DFT results

LuY3Ba4O10 in Cm, (010) plane strained biaxially by -3%, remaining dimensions unchanged | PET-OMat-S (machine-learned potential) | elastic strain energy: 22.48 meV per atom | mean in-plane stress σ∥ (positive = tensile): -6.853 GPa
AlBN2 in Pmn21, (100) plane strained biaxially by +3%, remaining dimensions unchanged | PET-OMAD-S (machine-learned potential) | elastic strain energy: 28.56 meV per atom | mean in-plane stress σ∥ (positive = tensile): 17.88 GPa